Relaxed structures from a DFT study of Ti on W's site in free-standing monolayer WS2 (2H) under 2% biaxial compression

They can include metastable forms and reference structures, such as a clean host or a free molecule. Learned potentials proposed many of the starting structures, and made any amorphous part.

A slab (S72TiW35, net moment 2 μB), relaxed in HSE06:
108
Lattice="18.5744 0 0 -9.2872 16.0859 0 0 0 19" pbc="T T F"
S -0.006 1.809 7.932
S 3.104 1.792 7.914
S 6.196 1.788 7.92
S 9.287 1.788 7.919
S 12.383 1.788 7.92
S 15.488 1.782 7.933
S -1.55 4.495 7.911
S 1.553 4.475 7.921
S 4.647 4.472 7.919
S 7.741 4.469 7.918
S 10.835 4.469 7.92
S 13.93 4.47 7.918
S 6.193 7.149 7.919
S 9.288 7.149 7.92
S 12.383 7.149 7.918
S -3.096 7.154 7.919
S 0.002 7.156 7.918
S 3.096 7.152 7.917
S -4.639 9.827 7.919
S -1.546 9.831 7.917
S 1.546 9.83 7.918
S 4.639 9.824 7.919
S 7.74 9.829 7.92
S 10.836 9.828 7.918
S -6.169 12.496 7.911
S -3.089 12.51 7.918
S -0.001 12.51 7.918
S 3.086 12.506 7.919
S 6.168 12.493 7.909
S 9.288 12.522 7.933
S -7.723 15.176 7.932
S -4.635 15.193 7.921
S -1.545 15.191 7.917
S 1.54 15.191 7.918
S 4.617 15.181 7.91
S 7.722 15.182 7.952
Ti 0.038 0.022 9.5
W 3.108 0.015 9.499
W 9.285 0 9.5
W -1.541 2.73 9.5
W 1.567 2.684 9.499
W 4.647 2.683 9.499
W 7.742 2.683 9.499
W 10.834 2.68 9.5
W 13.932 2.684 9.5
W -3.1 5.368 9.5
W -0.001 5.372 9.499
W 3.099 5.371 9.499
W 6.195 5.363 9.499
W 9.288 5.362 9.5
W 12.383 5.363 9.5
W -4.644 8.043 9.5
W -1.546 8.047 9.5
W 1.55 8.045 9.5
W 4.643 8.04 9.5
W 7.739 8.043 9.5
W 10.837 8.043 9.5
W -6.188 10.718 9.5
W -3.091 10.723 9.499
W 0 10.724 9.5
W 3.091 10.719 9.5
W 6.185 10.717 9.5
W 9.29 10.723 9.5
W -7.692 13.386 9.5
W -4.635 13.399 9.499
W -1.545 13.405 9.499
W 1.542 13.403 9.5
W 4.634 13.399 9.5
W 7.692 13.374 9.5
W -3.086 16.084 9.499
W 3.086 16.084 9.5
W 6.142 16.061 9.5
S 7.723 15.182 11.048
S -0.005 1.809 11.067
S 3.104 1.792 11.084
S 6.196 1.788 11.079
S 9.287 1.788 11.08
S 12.382 1.788 11.079
S 15.488 1.782 11.067
S -1.549 4.495 11.088
S 1.553 4.475 11.077
S 4.646 4.472 11.079
S 7.741 4.469 11.08
S 10.835 4.469 11.079
S 13.93 4.47 11.081
S 6.192 7.148 11.08
S 9.288 7.149 11.079
S 12.383 7.149 11.081
S -3.096 7.154 11.08
S 0.002 7.156 11.081
S 3.096 7.152 11.082
S -4.639 9.827 11.08
S -1.546 9.831 11.082
S 1.546 9.829 11.082
S 4.639 9.824 11.081
S 7.74 9.829 11.08
S 10.836 9.828 11.081
S -6.168 12.496 11.088
S -3.089 12.51 11.081
S -0.002 12.51 11.081
S 3.086 12.506 11.08
S 6.168 12.493 11.091
S 9.288 12.522 11.067
S -7.723 15.177 11.067
S -4.635 15.193 11.078
S -1.545 15.191 11.082
S 1.54 15.191 11.081
S 4.617 15.181 11.091

A slab (S72TiW35), relaxed in HSE06:
108
Lattice="18.5744 0 0 -9.2872 16.0859 0 0 0 19" pbc="T T F"
S 3.111 1.791 7.914
S 6.199 1.788 7.919
S 9.29 1.787 7.918
S 12.389 1.786 7.919
S 15.512 1.768 7.945
S -1.547 4.512 7.905
S 1.557 4.482 7.92
S 4.648 4.473 7.92
S 7.743 4.468 7.918
S 10.839 4.466 7.92
S 13.935 4.463 7.919
S 6.193 7.148 7.919
S 9.289 7.146 7.918
S 12.385 7.147 7.918
S -3.098 7.158 7.92
S 0.003 7.162 7.917
S 3.098 7.156 7.915
S -4.644 9.832 7.917
S -1.55 9.835 7.917
S 1.545 9.832 7.918
S 4.639 9.825 7.915
S 7.737 9.824 7.92
S 10.838 9.823 7.919
S -6.193 12.508 7.923
S -3.098 12.512 7.919
S -0.005 12.51 7.917
S 3.086 12.502 7.917
S 6.184 12.496 7.92
S 9.292 12.496 7.914
S -7.73 15.187 7.899
S -4.642 15.195 7.923
S -1.549 15.191 7.917
S 1.539 15.189 7.92
S 4.606 15.169 7.905
S -0.001 1.811 7.958
S 7.718 15.181 7.958
W 3.101 0.021 9.5
W 6.197 0 9.499
W 9.283 0 9.499
W 12.376 -0.001 9.499
W 1.574 2.69 9.5
W 4.651 2.683 9.499
W 7.745 2.683 9.499
W 10.839 2.677 9.499
W 13.943 2.674 9.499
W -1.522 2.761 9.5
W -3.098 5.368 9.499
W 0.001 5.379 9.499
W 3.101 5.376 9.499
W 6.196 5.362 9.499
W 9.29 5.36 9.499
W 12.389 5.36 9.499
W -4.646 8.047 9.499
W 1.551 8.048 9.499
W 4.643 8.043 9.499
W 7.742 8.039 9.499
W 10.836 8.037 9.499
W -1.546 8.051 9.499
W -6.189 10.719 9.499
W -3.097 10.725 9.499
W -0.003 10.726 9.499
W 3.093 10.718 9.499
W 6.182 10.712 9.499
W 9.289 10.716 9.499
W -4.643 13.405 9.5
W -1.55 13.405 9.499
W 1.541 13.399 9.499
W 4.629 13.396 9.499
W 7.745 13.378 9.5
W 10.819 13.39 9.5
Ti -9.188 16.028 9.5
W 6.135 16.023 9.5
S -0.001 1.811 11.042
S 7.718 15.181 11.042
S 3.111 1.791 11.085
S 6.199 1.789 11.08
S 9.29 1.787 11.08
S 12.389 1.786 11.079
S 15.511 1.768 11.055
S -1.547 4.512 11.094
S 1.557 4.482 11.079
S 4.648 4.473 11.079
S 7.743 4.468 11.08
S 10.839 4.466 11.078
S 13.935 4.463 11.079
S 6.193 7.148 11.079
S 9.289 7.146 11.08
S 12.385 7.147 11.08
S -3.098 7.158 11.078
S 0.003 7.162 11.081
S 3.098 7.156 11.083
S -4.643 9.831 11.081
S -1.55 9.835 11.081
S 1.545 9.832 11.08
S 4.639 9.825 11.083
S 7.737 9.824 11.079
S 10.838 9.823 11.08
S -6.193 12.508 11.076
S -3.097 12.512 11.08
S -0.005 12.51 11.081
S 3.086 12.502 11.081
S 6.184 12.496 11.078
S 9.292 12.496 11.086
S -7.73 15.187 11.101
S -4.642 15.195 11.076
S -1.549 15.191 11.081
S 1.539 15.189 11.078
S 4.606 15.169 11.094

A slab (S72TiW35), relaxed in HSE06:
108
Lattice="18.5744 0 0 -9.2872 16.0859 0 0 0 19" pbc="T T F"
S -0.005 1.809 7.933
S 3.104 1.792 7.915
S 6.196 1.788 7.92
S 9.287 1.788 7.919
S 12.382 1.788 7.92
S 15.488 1.783 7.933
S -1.549 4.496 7.912
S 1.553 4.476 7.921
S 4.647 4.472 7.92
S 7.741 4.469 7.919
S 10.835 4.469 7.92
S 13.93 4.47 7.919
S 6.193 7.149 7.919
S 9.288 7.149 7.92
S 12.383 7.149 7.919
S -3.096 7.155 7.919
S 0.002 7.156 7.918
S 3.096 7.152 7.917
S -4.639 9.827 7.919
S -1.546 9.831 7.918
S 1.546 9.83 7.918
S 4.639 9.824 7.919
S 7.74 9.829 7.92
S 10.836 9.828 7.919
S -6.168 12.496 7.912
S -3.088 12.51 7.918
S -0.001 12.509 7.918
S 3.086 12.505 7.919
S 6.168 12.493 7.91
S 9.288 12.522 7.933
S -7.722 15.177 7.934
S -4.634 15.193 7.921
S -1.545 15.191 7.917
S 1.54 15.191 7.919
S 4.616 15.18 7.91
S 7.723 15.183 7.954
Ti 0.041 0.023 9.5
W 3.11 0.014 9.5
W 9.285 0 9.5
W -1.543 2.731 9.5
W 1.567 2.686 9.5
W 4.647 2.683 9.5
W 7.742 2.683 9.5
W 10.835 2.68 9.5
W 13.932 2.683 9.5
W -3.1 5.369 9.5
W 0 5.372 9.5
W 3.099 5.371 9.5
W 6.195 5.363 9.5
W 9.288 5.362 9.5
W 12.383 5.363 9.5
W -4.644 8.043 9.5
W -1.546 8.047 9.5
W 1.55 8.045 9.5
W 4.643 8.04 9.5
W 7.739 8.043 9.5
W 10.837 8.042 9.5
W -6.187 10.717 9.5
W -3.091 10.723 9.5
W 0 10.723 9.5
W 3.091 10.719 9.5
W 6.185 10.716 9.5
W 9.289 10.724 9.5
W -7.693 13.383 9.5
W -4.634 13.399 9.5
W -1.544 13.405 9.5
W 1.542 13.403 9.5
W 4.632 13.398 9.5
W 7.693 13.375 9.5
W -3.086 16.084 9.5
W 3.086 16.084 9.5
W 6.142 16.061 9.5
S 7.723 15.183 11.046
S -0.005 1.809 11.067
S 3.104 1.792 11.085
S 6.196 1.788 11.08
S 9.287 1.788 11.081
S 12.382 1.788 11.08
S 15.488 1.783 11.067
S -1.549 4.496 11.088
S 1.553 4.476 11.079
S 4.647 4.472 11.08
S 7.741 4.469 11.081
S 10.835 4.469 11.08
S 13.93 4.47 11.081
S 6.193 7.149 11.081
S 9.288 7.149 11.08
S 12.383 7.149 11.081
S -3.096 7.155 11.08
S 0.002 7.156 11.082
S 3.096 7.152 11.083
S -4.639 9.827 11.08
S -1.546 9.831 11.082
S 1.546 9.83 11.082
S 4.639 9.824 11.081
S 7.74 9.829 11.08
S 10.836 9.828 11.081
S -6.168 12.496 11.088
S -3.088 12.509 11.082
S -0.001 12.509 11.082
S 3.086 12.505 11.081
S 6.168 12.493 11.09
S 9.288 12.522 11.067
S -7.722 15.177 11.066
S -4.634 15.193 11.079
S -1.545 15.191 11.083
S 1.54 15.191 11.081
S 4.616 15.18 11.09

A slab (S72TiW35, charge +2, net moment 2 μB), relaxed in HSE06:
108
Lattice="18.5744 0 0 -9.2872 16.0859 0 0 0 19" pbc="T T F"
S -0.002 1.812 7.944
S 3.09 1.786 7.931
S 6.197 1.788 7.918
S 9.285 1.787 7.915
S 12.379 1.791 7.918
S 15.49 1.781 7.931
S -1.552 4.501 7.906
S 1.555 4.496 7.908
S 4.646 4.469 7.918
S 7.74 4.47 7.918
S 10.836 4.468 7.919
S 13.925 4.469 7.918
S 6.195 7.147 7.916
S 9.286 7.147 7.918
S -3.096 7.154 7.918
S -0.001 7.158 7.919
S 3.099 7.157 7.918
S 12.382 7.151 7.915
S -4.641 9.824 7.917
S -1.546 9.833 7.915
S 1.548 9.83 7.915
S 4.639 9.824 7.917
S 7.739 9.827 7.918
S 10.837 9.825 7.918
S -6.169 12.494 7.909
S -3.086 12.505 7.918
S -0.002 12.507 7.915
S 3.087 12.508 7.918
S 6.171 12.491 7.908
S 9.286 12.516 7.93
S -7.715 15.178 7.94
S -4.618 15.181 7.909
S -1.542 15.193 7.917
S 1.543 15.19 7.918
S 4.613 15.179 7.906
S 7.716 15.181 7.944
W 6.199 -0.001 9.5
W 9.289 0.002 9.5
W 12.375 0.003 9.5
W -1.551 2.744 9.5
W 1.551 2.735 9.5
W 4.648 2.681 9.5
W 7.743 2.682 9.5
W 10.829 2.679 9.5
W 13.934 2.679 9.5
W 0.002 5.369 9.5
W 3.101 5.371 9.5
W 6.191 5.363 9.5
W 9.289 5.36 9.5
W 12.382 5.368 9.5
W 15.472 5.367 9.5
W 1.548 8.048 9.5
W 4.648 8.04 9.5
W 7.738 8.042 9.5
W 10.835 8.039 9.5
W 13.93 8.04 9.5
W -1.549 8.052 9.5
W -6.187 10.718 9.5
W -3.093 10.718 9.5
W 0.002 10.722 9.5
W 3.092 10.721 9.5
W 6.186 10.715 9.5
W 9.289 10.719 9.5
W -7.697 13.374 9.5
W -4.634 13.399 9.5
W -1.541 13.405 9.5
W 1.539 13.401 9.5
W 4.638 13.399 9.5
W 7.695 13.375 9.5
Ti -9.28 16.081 9.5
W -6.144 16.064 9.5
W 6.135 16.057 9.5
S -0.002 1.812 11.057
S 3.09 1.786 11.07
S 6.197 1.788 11.083
S 9.285 1.787 11.085
S 12.379 1.791 11.081
S 15.49 1.781 11.068
S -1.552 4.501 11.094
S 1.555 4.497 11.092
S 4.646 4.469 11.083
S 7.741 4.47 11.082
S 10.836 4.468 11.081
S 13.926 4.469 11.081
S 6.195 7.147 11.085
S 9.286 7.146 11.082
S -3.096 7.154 11.082
S -0.001 7.158 11.082
S 3.098 7.157 11.083
S 12.382 7.151 11.085
S -4.641 9.824 11.083
S -1.546 9.833 11.085
S 1.548 9.83 11.085
S 4.638 9.824 11.083
S 7.739 9.827 11.083
S 10.837 9.824 11.083
S -6.169 12.494 11.092
S -3.086 12.505 11.082
S -0.002 12.508 11.085
S 3.087 12.508 11.082
S 6.171 12.491 11.092
S 9.286 12.515 11.07
S -7.715 15.178 11.061
S -4.618 15.181 11.092
S -1.542 15.193 11.083
S 1.543 15.19 11.082
S 4.613 15.179 11.094
S 7.716 15.181 11.057

A slab (S72TiW35, charge -1, net moment 1 μB), relaxed in r2SCAN+rVV10:
108
Lattice="18.6395 0 0 -9.3197 16.1423 0 0 0 19" pbc="T T F"
S 0 1.811 7.937
S 3.111 1.793 7.915
S 6.216 1.793 7.916
S 9.321 1.792 7.915
S 12.43 1.792 7.916
S 15.549 1.784 7.929
S -1.552 4.509 7.908
S 1.558 4.495 7.914
S 4.661 4.486 7.916
S 7.768 4.483 7.915
S 10.875 4.482 7.916
S 13.983 4.482 7.916
S -3.106 7.18 7.915
S 0.002 7.182 7.914
S 3.107 7.178 7.913
S 6.214 7.174 7.916
S 9.321 7.173 7.916
S 12.428 7.173 7.915
S -4.657 9.864 7.914
S -1.552 9.866 7.914
S 1.552 9.865 7.914
S 4.657 9.862 7.913
S 7.765 9.863 7.916
S 10.875 9.862 7.916
S 3.101 12.549 7.914
S 6.206 12.545 7.914
S -6.208 12.55 7.915
S -3.104 12.553 7.914
S -0.001 12.553 7.914
S 9.322 12.551 7.915
S -7.754 15.238 7.914
S -4.653 15.243 7.915
S -1.552 15.243 7.914
S 1.548 15.242 7.915
S 4.638 15.232 7.908
S 7.751 15.236 7.937
W 3.12 0.005 9.5
W -1.542 2.736 9.5
W 1.566 2.704 9.5
W 4.662 2.69 9.5
W 7.769 2.69 9.5
W 10.875 2.688 9.5
W 13.985 2.687 9.5
W -3.107 5.388 9.5
W 0.002 5.393 9.5
W 3.108 5.39 9.5
W 6.215 5.381 9.5
W 9.321 5.38 9.5
W 12.43 5.38 9.5
W -4.659 8.073 9.5
W -1.551 8.076 9.5
W 1.555 8.075 9.5
W 4.659 8.072 9.5
W 7.767 8.07 9.5
W 10.875 8.069 9.5
W -6.208 10.758 9.5
W -3.104 10.761 9.5
W 0 10.762 9.5
W 3.104 10.758 9.5
W 6.206 10.755 9.5
W 9.32 10.759 9.5
W -4.655 13.449 9.5
W -1.552 13.45 9.5
W 1.55 13.447 9.5
W 4.65 13.444 9.5
W 7.761 13.434 9.5
W 10.875 13.437 9.5
Ti -9.276 16.117 9.499
W -3.101 16.139 9.5
W -0.002 16.14 9.5
W 3.1 16.139 9.5
W 6.18 16.109 9.5
S 0 1.811 11.062
S 3.111 1.793 11.084
S 6.216 1.793 11.084
S 9.321 1.792 11.085
S 12.429 1.792 11.084
S 15.549 1.784 11.071
S -1.552 4.509 11.092
S 1.558 4.495 11.086
S 4.661 4.485 11.083
S 7.768 4.483 11.084
S 10.875 4.482 11.083
S 13.983 4.482 11.084
S -3.106 7.18 11.085
S 0.002 7.182 11.086
S 3.107 7.178 11.087
S 6.214 7.174 11.084
S 9.321 7.173 11.084
S 12.428 7.173 11.085
S -4.657 9.864 11.086
S -1.552 9.866 11.086
S 1.552 9.865 11.086
S 4.657 9.862 11.087
S 7.765 9.862 11.084
S 10.875 9.862 11.084
S 3.101 12.549 11.086
S 6.206 12.545 11.086
S -6.208 12.55 11.084
S -3.104 12.553 11.085
S -0.001 12.553 11.086
S 9.322 12.551 11.085
S -7.754 15.238 11.086
S -4.653 15.243 11.084
S -1.552 15.243 11.086
S 1.548 15.242 11.085
S 4.638 15.232 11.092
S 7.752 15.236 11.062

A slab (S72TiW35, charge -1, net moment 1 μB), relaxed in HSE06:
108
Lattice="18.5744 0 0 -9.2872 16.0859 0 0 0 19" pbc="T T F"
S -0.001 1.802 7.941
S 3.101 1.787 7.92
S 6.194 1.787 7.921
S 9.288 1.786 7.92
S 12.386 1.786 7.92
S 15.495 1.778 7.936
S -1.547 4.495 7.912
S 1.552 4.477 7.919
S 4.645 4.471 7.921
S 7.741 4.468 7.921
S 10.837 4.467 7.921
S 13.934 4.466 7.921
S 6.192 7.149 7.921
S 9.288 7.148 7.921
S 12.384 7.149 7.92
S -3.096 7.156 7.92
S 0.002 7.158 7.919
S 3.096 7.153 7.919
S -4.642 9.831 7.919
S -1.548 9.833 7.919
S 1.546 9.831 7.919
S 4.641 9.828 7.919
S 7.738 9.828 7.921
S 10.837 9.828 7.921
S -6.189 12.508 7.92
S -3.095 12.511 7.92
S -0.002 12.51 7.919
S 3.09 12.505 7.919
S 6.186 12.503 7.919
S 9.29 12.506 7.92
S -7.731 15.188 7.916
S -4.64 15.191 7.92
S -1.548 15.19 7.919
S 1.542 15.189 7.92
S 4.621 15.178 7.912
S 7.726 15.186 7.942
W 3.107 0.007 9.5
W 9.285 -0.002 9.5
W -1.536 2.73 9.5
W 1.563 2.692 9.5
W 4.647 2.682 9.5
W 7.742 2.681 9.5
W 10.837 2.678 9.5
W 13.935 2.678 9.5
W -3.096 5.369 9.5
W 0.001 5.374 9.5
W 3.097 5.371 9.5
W 6.193 5.362 9.501
W 9.288 5.361 9.5
W 12.386 5.361 9.5
W -4.644 8.046 9.5
W -1.546 8.048 9.5
W 1.549 8.047 9.5
W 4.642 8.044 9.501
W 7.74 8.041 9.501
W 10.837 8.041 9.5
W -6.187 10.722 9.501
W -3.094 10.724 9.5
W -0.001 10.725 9.5
W 3.093 10.721 9.5
W 6.185 10.718 9.501
W 9.288 10.721 9.501
W -4.641 13.403 9.501
W -1.547 13.404 9.5
W 1.544 13.401 9.5
W 4.634 13.398 9.5
W 7.738 13.386 9.5
W 10.835 13.392 9.5
Ti -9.24 16.059 9.499
W -3.092 16.083 9.5
W 3.089 16.083 9.5
W 6.155 16.05 9.499
S -0.001 1.801 11.057
S 3.101 1.787 11.08
S 6.194 1.787 11.08
S 9.288 1.786 11.08
S 12.386 1.786 11.08
S 15.496 1.777 11.064
S -1.547 4.494 11.088
S 1.552 4.477 11.081
S 4.645 4.47 11.08
S 7.741 4.468 11.08
S 10.837 4.467 11.079
S 13.934 4.466 11.08
S 6.192 7.149 11.08
S 9.288 7.148 11.08
S 12.384 7.149 11.08
S -3.096 7.156 11.08
S 0.002 7.157 11.082
S 3.096 7.153 11.082
S -4.642 9.831 11.082
S -1.548 9.833 11.082
S 1.546 9.831 11.082
S 4.641 9.828 11.082
S 7.738 9.828 11.08
S 10.837 9.828 11.08
S -6.189 12.508 11.081
S -3.095 12.511 11.081
S -0.002 12.51 11.082
S 3.09 12.505 11.082
S 6.186 12.504 11.081
S 9.29 12.507 11.081
S -7.731 15.188 11.084
S -4.64 15.192 11.081
S -1.548 15.19 11.081
S 1.542 15.189 11.08
S 4.621 15.178 11.088
S 7.727 15.187 11.057

A slab (S72TiW35, charge -2), relaxed in r2SCAN+rVV10:
108
Lattice="18.6395 0 0 -9.3197 16.1423 0 0 0 19" pbc="T T F"
S 0 1.796 7.92
S 3.104 1.791 7.92
S 6.213 1.791 7.916
S 9.32 1.791 7.916
S 12.428 1.791 7.917
S 15.536 1.791 7.92
S -1.552 4.488 7.912
S 1.552 4.488 7.912
S 4.657 4.484 7.916
S 7.765 4.483 7.916
S 10.874 4.483 7.916
S 13.982 4.484 7.916
S -3.105 7.176 7.915
S 0 7.177 7.914
S 3.105 7.176 7.915
S 6.211 7.175 7.916
S 9.32 7.175 7.916
S 12.428 7.175 7.916
S -4.657 9.865 7.915
S -1.552 9.865 7.914
S 1.552 9.865 7.914
S 4.657 9.865 7.915
S 7.765 9.867 7.917
S 10.874 9.866 7.916
S -6.209 12.553 7.913
S -3.104 12.553 7.914
S 0 12.553 7.914
S 3.104 12.553 7.915
S 6.208 12.554 7.913
S 9.32 12.559 7.92
S -7.763 15.243 7.92
S -4.656 15.241 7.912
S -1.552 15.242 7.915
S 1.553 15.243 7.915
S 4.657 15.242 7.913
S 7.763 15.243 7.92
Ti 0 -0.001 9.5
W -1.555 2.702 9.5
W 1.556 2.702 9.499
W 4.659 2.689 9.499
W 7.766 2.688 9.5
W 10.873 2.688 9.5
W 13.981 2.689 9.5
W -3.103 5.386 9.499
W 0 5.386 9.499
W 3.103 5.385 9.499
W 6.211 5.381 9.499
W 9.32 5.38 9.5
W 12.428 5.381 9.5
W -4.657 8.073 9.499
W -1.552 8.074 9.5
W 1.552 8.074 9.5
W 4.657 8.072 9.5
W 7.765 8.072 9.5
W 10.874 8.072 9.5
W -6.207 10.762 9.5
W -3.103 10.76 9.5
W 0 10.761 9.5
W 3.104 10.761 9.5
W 6.207 10.762 9.5
W 9.319 10.763 9.5
W -7.758 13.444 9.5
W -4.655 13.449 9.5
W -1.551 13.449 9.5
W 1.551 13.449 9.5
W 4.655 13.449 9.5
W 7.758 13.444 9.5
W -6.201 16.137 9.5
W -3.104 16.136 9.5
W 0 16.139 9.5
W 3.105 16.136 9.5
W 6.202 16.138 9.5
S 0 1.796 11.079
S 3.103 1.791 11.079
S 6.212 1.791 11.083
S 9.32 1.792 11.083
S 12.427 1.791 11.083
S 15.537 1.792 11.08
S -1.552 4.488 11.087
S 1.552 4.488 11.087
S 4.657 4.483 11.083
S 7.765 4.483 11.083
S 10.874 4.483 11.083
S 13.982 4.484 11.083
S -3.105 7.176 11.084
S 0 7.177 11.085
S 3.105 7.176 11.084
S 6.211 7.175 11.083
S 9.32 7.175 11.083
S 12.428 7.175 11.083
S -4.657 9.865 11.085
S -1.552 9.865 11.085
S 1.552 9.865 11.085
S 4.657 9.865 11.085
S 7.765 9.866 11.083
S 10.874 9.866 11.083
S -6.209 12.553 11.087
S -3.104 12.553 11.085
S 0 12.553 11.085
S 3.104 12.553 11.086
S 6.209 12.553 11.087
S 9.32 12.558 11.08
S -7.763 15.244 11.079
S -4.656 15.242 11.087
S -1.552 15.242 11.085
S 1.552 15.242 11.085
S 4.656 15.242 11.088
S 7.765 15.243 11.08

A slab (S72TiW35, charge -2), relaxed in HSE06:
108
Lattice="18.5744 0 0 -9.2872 16.0859 0 0 0 19" pbc="T T F"
S 0 1.787 7.926
S 3.094 1.786 7.924
S 6.191 1.785 7.921
S 9.288 1.786 7.921
S 12.384 1.785 7.922
S 15.481 1.786 7.925
S -1.547 4.471 7.918
S 1.547 4.471 7.917
S 4.642 4.469 7.921
S 7.739 4.468 7.921
S 10.836 4.468 7.922
S 13.933 4.468 7.922
S -3.094 7.151 7.92
S 0 7.152 7.919
S 3.094 7.151 7.92
S 6.19 7.15 7.921
S 9.287 7.15 7.921
S 12.384 7.15 7.921
S -4.641 9.831 7.92
S -1.547 9.831 7.919
S 1.547 9.831 7.919
S 4.641 9.831 7.92
S 7.738 9.832 7.921
S 10.836 9.832 7.921
S -6.188 12.51 7.918
S -3.094 12.51 7.919
S 0 12.51 7.92
S 3.094 12.51 7.92
S 6.188 12.511 7.919
S 9.287 12.514 7.925
S -7.739 15.192 7.926
S -4.641 15.189 7.918
S -1.547 15.19 7.92
S 1.548 15.19 7.92
S 4.642 15.19 7.919
S 7.739 15.192 7.926
Ti 0 0 9.5
W -1.552 2.691 9.5
W 1.552 2.691 9.499
W 4.644 2.681 9.499
W 7.74 2.679 9.5
W 10.835 2.679 9.5
W 13.931 2.681 9.5
W -3.092 5.366 9.5
W 0 5.367 9.5
W 3.092 5.366 9.499
W 6.19 5.363 9.5
W 9.287 5.362 9.5
W 12.384 5.363 9.5
W -4.641 8.044 9.5
W -1.547 8.046 9.5
W 1.547 8.045 9.5
W 4.641 8.044 9.5
W 7.738 8.044 9.5
W 10.836 8.044 9.5
W -6.186 10.725 9.5
W -3.093 10.723 9.5
W 0 10.724 9.5
W 3.093 10.723 9.5
W 6.186 10.725 9.5
W 9.287 10.724 9.5
W -7.732 13.397 9.5
W -4.639 13.402 9.5
W -1.546 13.402 9.5
W 1.546 13.403 9.5
W 4.639 13.403 9.501
W 7.733 13.396 9.5
W -6.181 16.084 9.499
W -3.093 16.081 9.5
W 0 16.083 9.5
W 3.094 16.081 9.501
W 6.181 16.084 9.501
S 0 1.787 11.074
S 3.094 1.786 11.075
S 6.191 1.785 11.078
S 9.287 1.786 11.079
S 12.384 1.785 11.079
S 15.481 1.786 11.076
S -1.547 4.472 11.082
S 1.547 4.471 11.081
S 4.641 4.468 11.078
S 7.738 4.468 11.078
S 10.836 4.468 11.078
S 13.933 4.469 11.079
S 6.19 7.15 11.079
S -3.094 7.151 11.08
S 0 7.151 11.08
S 3.094 7.151 11.08
S 9.287 7.15 11.078
S 12.384 7.15 11.079
S -4.641 9.831 11.08
S -1.547 9.831 11.08
S 1.547 9.831 11.08
S 4.641 9.831 11.08
S 7.738 9.832 11.079
S 10.836 9.832 11.078
S -6.188 12.511 11.082
S -3.094 12.51 11.08
S 0 12.51 11.08
S 3.094 12.51 11.081
S 6.188 12.511 11.082
S 9.287 12.514 11.076
S -7.739 15.192 11.074
S -4.641 15.19 11.082
S -1.547 15.19 11.08
S 1.547 15.19 11.08
S 4.642 15.19 11.083
S 7.74 15.192 11.074

A slab (S72TiW35, charge +1, net moment 3 μB), relaxed in rev-vdW-DF2:
108
Lattice="18.6587 0 0 -9.3293 16.1589 0 0 0 19" pbc="T T F"
S 0.001 1.817 7.924
S 3.106 1.793 7.907
S 6.223 1.796 7.901
S 9.329 1.796 7.898
S 12.436 1.797 7.901
S 15.553 1.793 7.907
S -1.559 4.511 7.896
S 1.559 4.511 7.896
S 4.667 4.49 7.901
S 7.775 4.489 7.9
S 10.883 4.489 7.9
S 13.991 4.491 7.901
S -3.111 7.188 7.899
S 0 7.19 7.899
S 3.111 7.187 7.899
S 6.22 7.181 7.899
S 9.329 7.181 7.9
S 12.438 7.181 7.899
S -4.66 9.871 7.899
S -1.553 9.876 7.898
S 1.554 9.876 7.898
S 4.661 9.871 7.899
S 7.774 9.872 7.901
S 10.885 9.872 7.901
S -6.202 12.553 7.897
S -3.102 12.563 7.899
S 0.001 12.566 7.898
S 3.103 12.564 7.899
S 6.203 12.553 7.896
S 9.33 12.572 7.907
S -7.755 15.25 7.925
S -4.642 15.253 7.896
S -1.549 15.259 7.899
S 1.55 15.259 7.899
S 4.644 15.254 7.896
S 7.756 15.251 7.924
Ti 0 0 9.501
W 6.23 0 9.5
W 9.33 0.001 9.499
W 12.43 0 9.5
W -1.56 2.728 9.5
W 1.56 2.728 9.5
W 4.664 2.692 9.5
W 7.777 2.693 9.5
W 10.882 2.693 9.499
W 13.995 2.693 9.5
W -3.115 5.395 9.5
W 0 5.398 9.5
W 3.115 5.395 9.5
W 6.221 5.388 9.5
W 9.329 5.386 9.5
W 12.438 5.388 9.5
W -4.666 8.079 9.5
W -1.555 8.084 9.5
W 1.556 8.084 9.5
W 4.666 8.079 9.5
W 7.773 8.077 9.5
W 10.885 8.077 9.5
W -6.215 10.764 9.5
W -3.106 10.769 9.499
W 0.001 10.772 9.499
W 3.106 10.77 9.5
W 6.215 10.764 9.5
W 9.329 10.774 9.5
W -7.747 13.444 9.5
W 7.747 13.444 9.5
W -4.654 13.46 9.5
W -1.55 13.463 9.499
W 1.551 13.464 9.499
W 4.655 13.46 9.5
W -6.187 16.146 9.5
W 6.187 16.146 9.5
S 0 1.817 11.076
S 3.106 1.793 11.093
S 6.223 1.796 11.099
S 9.329 1.796 11.1
S 12.436 1.797 11.098
S 15.553 1.794 11.094
S -1.559 4.511 11.104
S 1.559 4.511 11.104
S 4.667 4.49 11.099
S 7.775 4.489 11.099
S 10.883 4.489 11.099
S 13.991 4.491 11.099
S -3.111 7.188 11.1
S 0 7.191 11.1
S 3.111 7.188 11.1
S 6.22 7.181 11.101
S 9.329 7.18 11.099
S 12.438 7.181 11.101
S -4.66 9.871 11.1
S -1.553 9.876 11.101
S 1.554 9.876 11.101
S 4.661 9.871 11.1
S 7.774 9.871 11.099
S 10.885 9.872 11.099
S -6.202 12.553 11.104
S -3.101 12.563 11.1
S 0.001 12.566 11.101
S 3.103 12.564 11.1
S 6.203 12.553 11.104
S 9.329 12.572 11.094
S -7.755 15.25 11.076
S -4.642 15.253 11.104
S -1.549 15.259 11.1
S 1.55 15.259 11.1
S 4.643 15.254 11.104
S 7.756 15.251 11.076
